Computed values

compound	symmetry	system	method	result
Sn3SeTe2	P-3m1	-0.75% (0001) biaxial strain	GGA-PBEsol	energy relative to the unstrained cell 0.759 meV/atom; mean in-plane stress, positive in tension -0.551 GPa
MgPbS2	P4/mmm	-	GGA-PBE	volume 23.2 Å³/atom
CsPbBr3	Pm-3m	on the lattice of CsPbI3	HSE06@PBE	calculated smallest direct gap 2.749 eV
NbS2Cl2	-	2D slab	DFT-LDA	ionization energy 5.90 eV